| Formula | Symmetry | System | Method | Result |
|---|---|---|---|---|
| SbGa3N4 | Cm | - | PET-OMat-S (machine-learned potential) | Voigt–Reuss–Hill shear modulus 36.11 GPa; Hill Young's modulus EH 92.17 GPa; ν (Hill average) 0.276; longitudinal sound speed in the polycrystalline material 4.831 km s⁻¹; aggregate shear-wave velocity VS 2.686 km s⁻¹; Debye temperature from elastic wave velocities 353.1 K |
| Ruddlesden–Popper Sr3Ru2O7 | I4/mmm | -0.8% biaxial strain parallel to (001) | DFT (r2SCAN) | out-of-plane strain normal to (001) 0.495 % |
| IrCu2Al4 | Cmmm | - | DFT (r2SCAN) | maximum distance from Cu to its first-shell neighbors 3.048 Å |
| Cd2Zn3Ga3 | R32 | - | DFT (r2SCAN) | a-axis length 7.234 Å; c 9.460 Å; density 7.322 g/cm³; average nearest-neighbor distance 2.690 Å; shortest Ga–neighbor distance in the first coordination shell 2.620 Å; maximum distance from Ga to its first-shell neighbors 3.347 Å |